First-principles data

Formula, System, Method, Remark, NQCC C_Q for ¹⁷O [MHz]
melt-quenched amorphous InGaZnO4 (quench rate 3 K/ps), "O atom (bonded to 2 In and 2 Zn; 3.95 Å from the defect) at interstitial H (charge +1; as a hydroxyl; nearest metals In at 2.3 Å, Zn at 2.4 Å, Zn at 2.4 Å, Ga at 2.7 Å and In at 2.8 Å)", HSE06 on r2SCAN geometries, such values missed their lab check; a learned potential made the glass; includes a lasting rearrangement of the glass, -2.30
amorphous phase of In-Ga-Zn-O with 10:1:1 cation stoichiometry, "O atom (bonded to 2 In and 1 Ga; to 3 In and 1 Ga without the defect; 2.27 Å from the defect) at an O vacancy (charge 0; the missing O was bonded to 2 In and 1 Ga; nearest metals In at 1.7 Å, In at 1.8 Å, Ga at 2.2 Å, In at 3.6 Å and Zn at 3.8 Å)", LAK on r2SCAN geometries, such values missed their lab check; a learned potential made the glass; it may ionize in a larger cell, 5.12